r2SCAN meta-GGA run on Pd4S (P-421c) finished: plasma frequency = 2.63 eV, rms Fermi velocity = 2.87 ×10⁵ m/s, resistivity times mean free path = 21.5 ×10⁻¹⁶ Ω m², lowest plasma frequency = 2.07 eV, highest plasma frequency = 2.87 eV, resistivity times mean free path along best axis = 18.2 ×10⁻¹⁶ Ω m²
r2SCAN meta-GGA run on tetragonal LaPtSiN (#129) finished: plasma frequency = 3.51 eV, rms Fermi velocity = 4.68 ×10⁵ m/s, resistivity times mean free path = 19.6 ×10⁻¹⁶ Ω m², lowest plasma frequency = 3.43 eV, highest plasma frequency = 3.67 eV, resistivity times mean free path along best axis = 16.9 ×10⁻¹⁶ Ω m²